We ran LDA on a 2D slab of PtSnMoS<sub>6</sub> (#149) (3-layer-thick film) and found that its electron affinity (EA) is 5.9 eV.
We ran PBEsol on the (11-20) face of LiBaAlF<sub>6</sub> (#149) (7.7 Å slab) and found that its electron affinity (EA) is 1.7 eV.
When the (100) face of CdHg<sub>2</sub>S<sub>3</sub> (#119) (4.1 Å slab) is calculated with PBEsol, the electron affinity (EA) is 4.2 eV.
When the (10-10) face of rhombohedral NaN<sub>3</sub> (6.3 Å slab) is calculated with r²SCAN, the electron affinity (EA) is 2.6 eV.
We ran r²SCAN+D3(BJ)-ATM on the (100) surface of BaIn2Te4 (I422) (16.9 Å film) and found that its electron affinity (EA) is 4.2 eV.
We ran HSE06 on the (010) surface of GdNbO4 (P2/c) (10.9 Å film) and found that its electron affinity (EA) is 3.3 eV.
We ran HSE06 on a 2D slab of plumboselite (Pb<sub>3</sub>SeO<sub>5</sub>) (2-layer-thick film) and found that its electron affinity (EA) is 2.0 eV.
We ran r²SCAN on the (001) surface of KAs (P212121) (11.5 Å film) and found that its electron affinity (EA) is 0.8 eV.
When the (110) face of Rb<sub>3</sub>CoH<sub>6</sub> (#225) (6.0 Å slab) is calculated with PBEsol, the electron affinity (EA) is 1.3 eV.
When a 2D slab of AlBiSe is calculated with HSE06, the electron affinity (EA) is 3.0 eV.
We ran PBEsol on the (100) face of Ra<sub>2</sub>MgF<sub>6</sub> (#139) (8.2 Å slab) and found that its electron affinity (EA) is 1.5 eV.
When the (110) face of Ag<sub>2</sub>SiAs<sub>2</sub> (#122) (9.6 Å slab) is calculated with r²SCAN, the electron affinity (EA) is 4.0 eV.
We ran HSE06 on the (100) surface of Pb3SnSe4 (I4/mmm) (6.1 Å film) and found that its electron affinity (EA) is 2.9 eV.
When the (100) face of RbAgH<sub>2</sub>Br<sub>4</sub> (#23) (9.2 Å slab) is calculated with HISS, the electron affinity (EA) is 2.6 eV.
When the (010) face of YSeO<sub>3</sub>F (#11) (14.0 Å slab) is calculated with r²SCAN+D3(BJ)-ATM, the electron affinity (EA) is 2.5 eV.
When a Sc<sub>Br</sub> (q = 0) center in a sheet of ScOBr (cell size N<sub>atoms</sub> = 24) is calculated with TASK (remark: doubtful), the electron affinity (EA) is 1.9 eV.
We ran r²SCAN on a 2D slab of UO<sub>2</sub>Br and found that its electron affinity (EA) is 5.8 eV.
We ran SCAN+rVV10 on the (010) face of YHOS (#11) (5.8 Å slab) and found that its electron affinity (EA) is 2.0 eV.
We ran HSE06 on the (11-20) face of MgCd<sub>2</sub>Se<sub>2</sub>Te (#156) (8.7 Å slab) and found that its electron affinity (EA) is 3.7 eV.
When the (010) surface of EuI2 (Pbca) (14.8 Å film) is calculated with PBEsol, the electron affinity (EA) is 3.3 eV.
When the (100) face of TlHfS<sub>2</sub>F (#11) (15.0 Å slab) is calculated with TM, the electron affinity (EA) is 4.5 eV.
When the (110) face of Rb<sub>2</sub>ReBr<sub>6</sub> (#225) (11.1 Å slab) is calculated with optPBE-vdW (remark: not the ground state), the electron affinity (EA) is 4.9 eV.
When the (010) face of SrZnO<sub>2</sub> (#62) (5.0 Å slab) is calculated with HSE12, the electron affinity (EA) is 2.2 eV.
When the (110) surface of AuSbTe (C2/c) (8.4 Å film) is calculated with HSE12, the electron affinity (EA) is 4.1 eV.